ScYB2O6 (R-3), (0001) plane strained biaxially by +1% / r2SCAN meta-GGA / calculated energy band gap: 5.11 eV
Al3GaO6 (R3) / DFT (PBE) / V/N: 9.1 Å³/atom
stannite ZnAg2GeS4, keeping the Ag2ZnSnS4 lattice / DFT (PBE) / calculated energy band gap: 0.34 eV; vs lab value: unstrained ZnAg2GeS4 (tetragonal, I-42m): band gap = 2.5 eV
Ti3VO8 (P-4m2), +3% uniaxial strain along [001] / DFT (PBEsol) / largest single-site spin moment (m_max): 0.787 μ_B